Simulation summary

amorphous SiO2 with 4.1 OH per nm², reaction O-H* + Zr(NMe2)4 → O-Zr(NMe2)3* + HNMe2 (with further changes of bonds; Zr(NMe2)4 = tetrakis(dimethylamido)zirconium), 1.45 nm² cell, gas at 10 Pa by transition-state theory on HSE06-D3(BJ)//r2SCAN+rVV10 (remark: r2SCAN+rVV10 missed its lab check on sticking probabilities; an upper limit; no saddle was found; one patch of a glass that a learned potential made; other bonds change too; the slab has a lower form) → log10 of the net rate per site in s⁻¹ at 150 °C, ignoring competing reactions 4.2, log10 of the net rate per site in s⁻¹ at 250 °C, ignoring competing reactions 4.1, log10 of the net rate per site in s⁻¹ at 350 °C, ignoring competing reactions 4.1, log10 of the net rate per site in s⁻¹ at 450 °C, ignoring competing reactions 4.1
amorphous Si₃N₄ with 4.3 NH₂ and 4.3 NH per 100 Å² of surface, reaction N-H* + HfCl4 → N-HfCl3* + HCl at a full inhibitor layer of benzenethiol (bound by PhSH + NH2* → C6H5S* + NH3; 3.4 per nm²), 1.16 nm² supercell, gas pressure 10 Pa by transition-state theory on ωB97M-V//r2SCAN+rVV10 (remark: not checked against measurements; its edge-sharing tetrahedra may be unusually reactive; one patch of a glass that a learned potential made; the slab has a lower form; with estimated vibrations) → log10 of the net rate per site in s⁻¹ at 150 °C, ignoring competing reactions -16.8, log10 of the net rate per site in s⁻¹ at 250 °C, ignoring competing reactions -14.0, log10 of the net rate per site in s⁻¹ at 350 °C, ignoring competing reactions -12.0
bare Ru(0001), reaction Ru(acac)2(CO)2 → Ru(acac)2(CO)* + CO* (Ru(acac)2(CO)2 = bis(acetylacetonato)dicarbonylruthenium) at a full inhibitor layer of (dimethylamino)trimethylsilane (bound by SiMe3(NMe2) → SiC5H14N* + ½ H2; 1.9 per nm²), less one molecule per cell,, 1.57 nm² cell, gas at 10 Pa by transition-state theory on r2SCAN+rVV10 (remark: not checked against measurements; from a constrained structure, not a true saddle; the inhibitors move aside, over an unknown barrier; with estimated vibrations) → log10 of the net rate per site in s⁻¹ at 150 °C, ignoring competing reactions 4.1, log10 of the net rate per site in s⁻¹ at 250 °C, ignoring competing reactions 4.1, log10 of the net rate per site in s⁻¹ at 350 °C, ignoring competing reactions 4.0